First-principles data

r²SCAN+rVV10 predicts that Mn2InCrS6 [C2/c] has a formation energy of -0.88 eV/atom.
r2SCAN gives ZnPdScF7 [P21/c, No. 14] a formation energy of -2.87 eV/atom.
r2SCAN gives MnRu4AlB2 [R-3m, No. 166] a formation energy of -0.23 eV/atom.
r²SCAN+U predicts that MnGeO2(BO3) [P21/c, No. 14] has a formation energy of -2.13 eV/atom.
r2SCAN predicts that NiRhAs [P4/nmm, No. 129] has a formation energy of -0.43 eV/atom.
r2SCAN predicts that AlPO4 [I-43m, No. 217] has a formation energy of -2.83 eV/atom. When AlPO4 (phase not stated) is measured, the formation enthalpy is -1733.8 kJ/mol, or -2.9949 eV/atom (single crystal, 298 K).
r²SCAN+rVV10 predicts that BeAl2O4 [Pnma] has a formation energy of -3.30 eV/atom. Experiment gives BeAl2O4 (Pnma) a formation enthalpy of -2300.8 kJ/mol (chrysoberyl, 298 K).
r2SCAN gives AlSi [Pmma, No. 51] a formation energy of 0.06 eV/atom.
r²SCAN+rVV10 predicts that La5Sb4P [R3m] has a formation energy of -1.56 eV/atom.
r2SCAN gives AlIrO3 [P21/c, No. 14] a formation energy of -1.99 eV/atom.
r²SCAN+rVV10 predicts that Co2Sc2Se5 [Cm, No. 8] has a formation energy of -1.20 eV/atom.
r²SCAN+rVV10 predicts that WSbO5 [C2/c, No. 15] has a formation energy of -1.95 eV/atom.
r2SCAN predicts that BeZrTe [Cmcm, No. 63] has a formation energy of -0.75 eV/atom.
r2SCAN gives Cu3Zn2O5 [P42/mmc] a formation energy of -1.07 eV/atom.
r2SCAN gives Ca6La4Y2O15 [C2/m, No. 12] a formation energy of -3.45 eV/atom.
r²SCAN+rVV10 gives Zr5O2N4I4 [Pmm2, No. 25] a formation energy of -2.02 eV/atom.